At the HSE06 level, Ca1 Fe3 La1 O9 Sr1 (P3m1) shows a calculated bandgap of 0.00 eV.
According to PBEsol, Cl6 Cr1 Na1 Tl2 (11-20) (P-3m1) (10.3 Å film) has a VBM depth below vacuum of 6.04 eV.
According to PET-MAD-S 1.6 (machine-learned potential), Cu4 Ga2 Sc1 Zr1 (P-6m2) has a Hill shear modulus of 56.88 GPa, a Young's modulus (Voigt–Reuss–Hill average) of 146.4 GPa, an elastic stiffness c11 of 197.5 GPa, an elastic stiffness c12 of 91.10 GPa, an elastic stiffness c13 of 69.39 GPa and an elastic stiffness c33 of 178.4 GPa.
At the HSE06 level, S2 Se1 Te2 Zn5 (010) (Cm) (6.0 Å film) shows a surface formation energy of 0.34 J m⁻².